Compound & Symmetry & System & Method & Remark & Result \\
\hline
non-crystalline In–Ga–Zn oxide with [In]:[Ga]:[Zn] = 3:1:2 & - & O atom (bonded to 3 In; to 3 In and 1 Zn without the defect; 2.70 Å from the defect) at an O vacancy holding two H (charge +2; as one H on metal and a hydroxyl; the missing O was bonded to 4 In; nearest metals In at 2.1 Å, In at 2.3 Å, In at 2.3 Å, In at 2.6 Å and Ga at 3.5 Å) & DFT-r2SCAN & such values missed their lab check; a learned potential made the glass & ¹⁷O quadrupole coupling constant (C_Q) 3.88 MHz; EFG asymmetry parameter η 0.80 \\
aminated monoclinic HfO2(001), with 3.8 bridging NH2 and 3.8 bridging OH per nm², then modified (added HCl: 5.7 per nm²) & - & recoil ejection of NH4 from the surface, kick along the outward normal to the group NH4 as a whole, which has no covalent bonds to the surface and whose N lies 0.54 Å below the highest atom, 1.06 nm² cell at 0 K, one trajectory after a recoil of 1.122 eV, the departing fragment being the kicked atoms with any ligands that hung on them, less any that have broken away & r2SCAN molecular dynamics & may be off, as the trajectory didn't conserve energy well & surface-ward force on the departing fragment at 14.8 fs 0.42 eV/Å; surface-ward force on the departing fragment at 31.3 fs 0.48 eV/Å; surface-ward force on the departing fragment at 50.8 fs 0.52 eV/Å; surface-ward force on the departing fragment at 74.8 fs 0.37 eV/Å; surface-ward force on the departing fragment at 104.8 fs 0.18 eV/Å; surface-ward force on the departing fragment at 136.3 fs 0.55 eV/Å \\
amorphous In-Ga oxide (In:Ga = 1:5) & - & O atom (bonded to 1 In and 2 Ga; 3.45 Å from the defect) at an O vacancy holding one H (charge -1; as H on metal; the missing O was bonded to 1 In and 2 Ga; nearest metals Ga at 1.3 Å, Ga at 2.0 Å, In at 2.2 Å, Ga at 3.5 Å and Ga at 3.6 Å) & DFT-r2SCAN & not checked against measurements; a learned potential made the glass; metals trap two of the electrons, and in HSE06 such forms are almost never as stable as charge +1; without the cell's charged background, about 0.2 eV higher per unit of positive charge; with the core hole its sign may differ & initial-state chemical shift of the O 1s binding energy from its mean in the defect-free film -0.59 eV; O 1s BE shift (initial state only, same atom, defective minus pristine) -0.32 eV \\
bare Ru(0001) & - & surface Ru atom (bonded to H and 9 Ru, and to C of the adsorbate; level with the adsorbate-free surface's top heavy atom) beside intact adsorbed Mo(NtBu)2(NMe2)2, coverage 0.63 per nm² & PBEsol ΔSCF on r2SCAN+rVV10 geometries & its lab check passed, but had no case like this; partly dissociated, with a bond stretched by over 18% & Ru 3d5/2 core-level binding energy relative to EF (calibrated against one experimental peak) 279.70 eV; XPS chemical shift of Ru 3d5/2 from the substrate component -0.29 eV \\
IrSi (iridium monosilicide) & No. 62 & Zn interstitial migration, lattice parameters b < a < c & PBEsol on r2SCAN geometries & not checked against measurements & migration energy along [010] 0.27 eV; Em in the (100) plane 0.87 eV; migration energy for three-dimensional diffusion 1.17 eV; solution energy at the highest saddle point, relative to bulk Zn 2.47 eV \\
w-Zn0.67Mg0.33O with 4.17% Ce and 4.17% compensating vacancies on the cation sublattice & - & zero stress, one Zn28Mg16Ce2O48 SQS supercell, coherent switching path through the planar layered-hexagonal structure & DFT (LDA) & the same calculation in r2SCAN+rVV10 missed its lab check; real films switch at far lower fields & Ec (intrinsic, max. path slope, forward) 7.7 MV/cm; Ec (intrinsic, max. path slope, backward) 10.2 MV/cm \\
monoclinic HfO2(001) on amorphous SiO2 & - & Si atom (bonded to 3 O at 1.62 to 1.68 Å and 1 Si at 2.60 Å; 1.4 Å from the defect's centre; 3.2 Å into the amorphous SiO2 from the interface) at an O vacancy (charge 0; 3.4 Å into the amorphous SiO2 from the interface) in a stack & PBEsol ΔSCF on HSE06 geometries & atoms' shifts narrowly missed their lab check; one small model of the interface; the frozen core made Si's shifts 12% too large in test molecules & Si 2p core-electron binding energy shift (ΔCEBE), zeroed at the interior average of the amorphous SiO2 film without the defect -0.37 eV; silicon 2p chemical shift excluding final-state screening, referred to the average photoemission line inside the amorphous SiO2 film without the defect 0.35 eV; core-hole relaxation contribution to the Si 2p chemical shift vs. the defect-free a-SiO2 interior average -0.72 eV \\
F loss from SiF4* to form SiF3* and F* on the Si-terminated (112) facet of tetragonal-phase WSi2 already carrying 14.5 Si adatoms per nm² & - & A = 1.24 nm² & r2SCAN+rVV10//rev-vdW-DF2 & the same calculation in rev-vdW-DF2 missed its lab check on clean surfaces' barriers; an adsorbed state may be short-lived; the barrier may be far too high, as the path may not begin at the reactant's lowest pose; the search may have missed a lower arrangement of the layer; DFT didn't follow the whole path & Ea from the adsorbed reactant 0.76 eV \\